Calculated properties

With r2SCAN, we obtain for AgCuAl2O4 (P-6m2) a largest linear electro-optic coefficient of 0.17 pm/V, a largest EO figure of merit n³r of 2.20 pm/V and a highest n³r normalized by the relative permittivity in the field direction of 0.21 pm/V. Calculations on RhPSe (P2_13, No. 198) with r2SCAN yield a largest linear electro-optic coefficient of 0.13 pm/V, a largest EO figure of merit n³r of 9.29 pm/V, a highest n³r normalized by the relative permittivity in the field direction of 0.45 pm/V and an index of refraction of 4.166. With r2SCAN, we obtain for ordered Cs0.5Li0.5NH2 (P6_222, No. 180) a largest linear electro-optic coefficient of 0.94 pm/V, a largest EO figure of merit n³r of 4.70 pm/V and a highest n³r normalized by the relative permittivity in the field direction of 0.41 pm/V. With r2SCAN and r2SCAN+rVV10, we obtain for C5H4MgN2O5 (P21) a largest linear electro-optic coefficient of 2.23 pm/V, a largest EO figure of merit n³r of 9.87 pm/V and a highest n³r normalized by the relative permittivity in the field direction of 2.34 pm/V.